DFT results

H_i near the HfO$_{2}$/GaAs(110) interface, 5.4 Å into the amorphous HfO2 from interface 1, the upper (110) face of GaAs against HfO2, bonded to 1 O at charge +1, bonded to 2 Hf at charge -1; HISS (remark: one site in one model; the same calculation in HSE06 missed its lab check); defect transition level (+1/-1) above E$_{V}$ of GaAs: 0.26 eV
non-crystalline Ga$_{2}$O$_{3}$, O atom (bonded to 3 Ga at 1.81 to 2.01 Å), defect-free quenched configuration #6; HSE06 on r2SCAN geometries (remark: such values missed their lab check; a learned potential made the glass); oxygen-17 quadrupolar coupling C_Q: 5.58 MHz
fluorinated monoclinic HfO$_{2}$($\bar{1}$11) surface (18.3 F/nm²), Mg atom (bonded to 6 C, and to F of the surface) of intact adsorbed MgCp2, adsorption density 0.76 nm⁻²; PBEsol ΔSCF on r2SCAN+rVV10 geometries (remark: its lab check passed, but had no case like this; the surface is metastable, as it has a lower form; partly dissociated, with a bond stretched by over 18%; its calibration, in a metal, may not carry over; a bond of the surface opens); E$_{B}$(Mg 2p3/2) (adsorbate-free surface E$_{vac}$ = 0, calibrated to one experimental line): 57.48 eV
β-Si$_{3}$N$_{4}$(0001) terminated with 6.0 NH$_{2}$ and 6.0 NH groups per nm², reaction N-H* + SiMe2Cl2 → N-SiMe2Cl* + HCl (first ligand exchange), periodic cell with a 1.50 nm² cross section; transition-state theory on HSE06-D3(BJ)//r2SCAN+rVV10 (remark: r2SCAN+rVV10 missed its lab check on barriers); base-10 log of the elementary-step rate constant, in s⁻¹, from the adsorbed initial state at 300 °C: 5.5; base-10 log of the elementary-step rate constant, in s⁻¹, from the adsorbed initial state at 400 °C: 6.4
elemental ruthenium (Ru) in #194, Ni_Ru-O_i pair, supercell: 96 sites, separation: 1.79 Å, shared host neighbors: none, Ru neighbors of O: 3; r²SCAN; V$_{rel}$(pair) − ΣV_rel(isolated defects): -1.0 Å³; largest displacement among the host lattice atoms: 0.30 Å; net Bader charge of nickel: 0.23 e; nearest Ni–Ru separation: 2.48 Å; off-centre shift of nickel relative to its lattice site: 0.30 Å; net Bader charge of oxygen: -0.96 e
transition state of the gas-phase protolysis TaH3Cp2 + CH3SH → TaH2(CH3S)Cp2 + H2, via the spin-singlet route; ωB97X-D3(BJ); modulus of the imaginary frequency ω‡: 339 1/cm; length of the extra tantalum-hydrogen bond connecting the two reaction partners: 2.07 Å; Ta-H Mayer bond order (extra bond between the reactants): 0.22; Hirshfeld group charge Q of the atoms originating from the first reactant: 0.19 e
the gas-phase reaction Ru(C2H5)Cp(CO)2 + SiF(OH)(OSiH3)2 → Ru(OSiF(OSiH3)2)Cp(CO)2 + C2H6, second reactant: a molecular model of a silanol beside a fluoride; surface modeled: silica; ωB97X-D3(BJ); reaction entropy change ΔS at 298 K and a pressure of 1 bar: -55.2 J/(mol K); zero-point vibrational energy contribution to the heat of reaction: 0.4 kJ mol⁻¹
germanium (Ge) in #227, Ti_Ge at the 90° Shockley partial, Burgers vector 1/6⟨112⟩, line along ⟨110⟩, glide plane (111), core structure: glide set, with the single-period reconstruction, one defect per 16.1 Å of line; r²SCAN (remark: not checked against measurements); charge transition level ε(0/-1) at the dislocation core, relative to the bulk VBM: 0.16 eV
amorphous ternary oxide containing indium and zinc in a mole ratio of 1 to 1, O atom (of a hydroxyl; neighbours Zn at 2.18 Å (which has 5 O), In at 2.24 Å (5 O), In at 2.25 Å (5 O); H at 0.986 Å; 0.99 Å from the defect) at interstitial H (charge +1; as a hydroxyl; nearest metals Zn at 2.3 Å, Zn at 2.3 Å, Zn at 2.6 Å, In at 2.6 Å and In at 2.8 Å); r²SCAN (remark: not checked against measurements; a learned potential made the glass; without the cell's charged background, about 0.2 eV higher per unit of positive charge; with the core hole its sign may differ); initial-state chemical shift of the O 1s binding energy from its mean in the defect-free film: 0.57 eV; initial-state chemical shift of the O 1s XPS binding energy from the same atom's defect-free value: 1.00 eV
initially bare Si(111), with adatoms and rest atoms (2×2), after adsorbing 11.7 Br per nm², reaction 1/2 Br2(g) → Br(surface), 1.53 nm² cell; HSE06//r2SCAN+rVV10 (remark: r2SCAN+rVV10 missed its lab check on metals; a rebuilt layer, which a real surface needn't reach; this coverage is unstable against its neighbours, or a lower structure was missed); mean ΔE$_{rxn}$ from zero up to this coverage: -1.58 eV; interval-averaged reaction energy (coverage from 10.4/nm² to the current coverage): 0.44 eV
bare AlN(10-10), reaction TiCl4 → TiCl3* + Cl* (dissociative adsorption), 0.93 nm² cell; rev-vdW-DF2//r2SCAN+rVV10 (remark: not checked against measurements; other bonds change too; that state lies past the path's highest saddle); pre-reaction adsorption energy, negative when bound: -3.45 eV
reaction of SiF$_{3}$OCH$_{3}$ with CH$_{3}$OH to form SiF$_{2}$(OCH$_{3}$)$_{2}$ and HF in the gas phase; PBE0-D3(BJ)//ωB97X-D3(BJ) (remark: the same calculation in ωB97M-V missed its lab check on activation energies); Δ‡H at 298 K (singlet PES, referenced to separated reactants): 73.6 kJ mol⁻¹
a free-standing (101) film of 8 cation layers cut from polar orthorhombic (Pca21) ZrO2, polar axis c, at +1.5% biaxial strain, bare; r2SCAN+rVV10 (remark: not checked against measurements; it may have no barrier to the lower form; only metastable); cation sublattice layer spacing L6–L7 (L1 at the positive face of the polarization P): 1.772 Å
polar orthorhombic ZrO$_{2}$ (space group 29) with cation-site Zn at 3.12% and compensating O vacancies on 1.56% of the O sublattice, coherent with the (001) plane of the polar phase at 0% biaxial strain, in its own most stable orientation, one SQS supercell (Zr$_{31}$ZnO$_{63}$); r2SCAN+rVV10; Q$_{Bader}$(Zn), mean: 1.36 e; Q$_{Bader}$(Zr), mean: 2.69 e; Q$_{Bader}$(O), mean: -1.34 e
surface reaction SiH$_{3}$Cl_ad → SiH$_{2}$Cl_ad + H_ad on Si-terminated Mo$_{3}$Si(110) in the presence of 7.4 coadsorbed Br per nm², simulation cell of 1.35 nm² in the surface plane; r2SCAN+rVV10//rev-vdW-DF2 (remark: the same calculation in rev-vdW-DF2 missed its lab check on clean surfaces' barriers; the layer rearranges into a higher form than its reference, and a lower one may exist); activation barrier relative to the adsorbed reactant: 0.88 eV; E$_{TS}$ − E(separately adsorbed products): 0.53 eV; apparent activation energy relative to the gas-phase reactant: 0.60 eV
adsorbate-free anatase TiO$_{2}$(101), ordered monolayer of the sulfonic acid C10H5F17O3S (R-SO3H → RSO3* + H*, R = 1H,1H,2H,2H-perfluorodecyl, H* on a surface anion), packing density 2.58 molecules/nm², 1 per supercell; BEEF-vdW on rev-vdW-DF2 geometries (remark: this kind of calculation missed its lab check; such changes were mostly too negative); WF shift vs. uncoated substrate (flat-band vacuum-level step): 0.15 eV
the reaction Al(C2H5)3* → Al(C2H5)2* + C2H5* on Al-terminated Al3Ti(110) precovered with 17.9 Ti per nm², 1.4 nm² cell; rev-vdW-DF2 (remark: this method missed its lab check on clean surfaces' barriers; the program warned about an electronic state; no saddle, and the path may rise further); maximum energy along the proposed reaction path, relative to the gas-phase reactant: -3.66 eV
amorphous ternary oxide containing indium and gallium in a mole ratio of 1 to 2, O atom (bonded to 1 In and 3 Ga; 3.64 Å from the defect) at an O vacancy holding two H (charge 0; as two H on metals; the missing O was bonded to 1 In and 2 Ga; nearest metals Ga at 2.0 Å, Ga at 2.2 Å, In at 2.3 Å, Ga at 2.8 Å and Ga at 3.5 Å); r²SCAN (remark: not checked against measurements; a learned potential made the glass; with the core hole its sign may differ); initial-state chemical shift of the O 1s binding energy from its mean in the defect-free film: 0.18 eV; initial-state chemical shift of the O 1s XPS binding energy from the same atom's defect-free value: 0.06 eV
columbium carbide (NbC) in #225, diffusion of interstitial Cl, Cl replacing C at rest, the C atom kicked out, gas reference Cl$_{2}$ at 1 bar, dilute, no compounds formed; r2SCAN + harmonic transition-state theory (remark: not checked against measurements; the defect's cell may have distorted, which slightly raises its energy; the small cell strains the interstitial, raising its energy; the small cell strains the saddle, raising its energy; a lower path may have been missed; reaching this path from the most stable site may cost more); log₁₀[Φ/(atoms m⁻¹ s⁻¹)] at 100 °C: -129.1; log₁₀[Φ/(atoms m⁻¹ s⁻¹)] at 400 °C: -63.8; log₁₀[Φ/(atoms m⁻¹ s⁻¹)] at 800 °C: -33.4
Si$_{0.5}$Ge$_{0.5}$(100) with all dimers as OH–Si–Ge–H, alternating in orientation along the row, surface Si atom (bonded to O and 2 Si, and to F of the adsorbate; 1.5 Å below the adsorbate-free surface's top heavy atom) beside reacted NF3 (split into F2N (on Ge) and F (on Si)), adsorption density 0.82 nm⁻²; r2SCAN+rVV10 (remark: one random arrangement of the alloy; other products may be lower); r(Si-O): 1.64 Å; Si-Si bond length (min): 2.34 Å; largest bonded Si–Si distance: 2.35 Å; bond length between surface Si and adsorbate F: 1.61 Å
nickel monoaluminide (NiAl) in #221, unsupported Ø 2.33 nm nanowire with [100] axial orientation, made, 104 atoms per unit cell, composition Al$_{52}$Ni$_{52}$, T = 300 K, transport along the wire axis; r²SCAN (remark: not checked against measurements); conductance in the ballistic limit: 42.2 G₀; ballistic electrical conductance divided by cross-section area: 0.768 ×10¹⁵ S/m²; per-area ballistic conductance ratio (G/A)/(G/A)_bulk: 0.778; bulk-normalized conductivity (CRTA, same τ as bulk): 0.457
V_O + N near the interface of amorphous HfO$_{2}$ on single-layer MoS$_{2}$, depth in a-HfO$_{2}$ = 1.1 Å, relative to interface 1; HSE06+D3(BJ) (remark: one site in one model; this method missed its lab check); thermodynamic charge transition level ε(+1/-1) relative to the valence band maximum of monolayer MoS$_{2}$: 2.06 eV
gas-phase reaction Ir(C5Me5)(C2H4)2 → Ir(C2H4)2 + C5Me5; a collision-limit estimate on ωB97M-V//PBE0-D3(BJ) (remark: not checked against measurements); log₁₀ of the upper-bound high-pressure-limit rate coefficient in s⁻¹ at 200 °C: -19.1; log₁₀ of the upper-bound high-pressure-limit rate coefficient in s⁻¹ at 300 °C: -12.2; log₁₀ of the upper-bound high-pressure-limit rate coefficient in s⁻¹ at 400 °C: -7.4
non-crystalline In–Ga–Zn oxide with [In]:[Ga]:[Zn] = 2:1:2, In atom (bonded to 5 O; 3.33 Å from the defect) at an O vacancy (charge +2; the missing O was bonded to 2 In, 1 Ga and 1 Zn; nearest metals Zn at 2.0 Å, Ga at 2.5 Å, In at 2.6 Å, In at 2.7 Å and Ga at 2.8 Å); r²SCAN (remark: not checked against measurements; a learned potential made the glass; without the cell's charged background, about 0.2 eV higher per unit of positive charge; with the core hole its sign may differ); initial-state chemical shift of the In 1s binding energy from its mean in the defect-free film: 0.23 eV; initial-state chemical shift of the In 1s XPS binding energy from the same atom's defect-free value: 0.18 eV